bare W(110) surface, reaction [S]* + SiH3(NiPr2) → NiPr2* + [S]SiH3 (SiH3(NiPr2) = (diisopropylamino)silane) at a full inhibitor layer of butanethiol (bound by BuSH → C4H9* + S* + ½ H2; 2.7 per nm²), 1.48 nm² periodic slab model / r2SCAN+rVV10 (remark: not checked against measurements; from a constrained structure, not a true saddle) / TS energy relative to separated reactants 3.14 eV / reaction barrier from the adsorbed state 4.55 eV
OH-terminated amorphous SiO2 (4.1 OH nm⁻²), reaction O-[C4H12NSi]* + MoCp2H2 → O-MoH(C5H5)2* + [C4H12NSi]H (MoCp2H2 = bis(cyclopentadienyl)dihydridomolybdenum) at a full inhibitor layer of bis(dimethylamino)dimethylsilane (bound by SiMe2(NMe2)2 + H* → SiC4H12N* + C2H7N; 2.1 per nm²), less one molecule per cell,, 1.45 nm² periodic slab model / ωB97M-V//r2SCAN+rVV10 (remark: not checked against measurements; an unconfirmed saddle; one patch of a glass that a learned potential made; the reference layer relaxed to a lower form; the slab has a lower form) / TS energy relative to separated reactants 2.27 eV / reaction barrier from the adsorbed state 3.15 eV